DFT results

## Ge2 N4 Si1 (Pm)
PBE+D3(BJ) results
mean electron effective mass: 0.35 m_e

## ZrSi3O8 (Fmm2), +3% biaxial strain in the (100) plane
r2SCAN results
mean electron effective mass: 0.88 m_e